Simulation summary

hexagonal Ga3PAs2 in P63mc, No. 186, +1.6% biaxial strain in the (10-10) plane by PBE => V/N 23.6 Å³/atom
orthorhombic ZrFeSi in Pnma, No. 62 by PBE => V/N 14.9 Å³/atom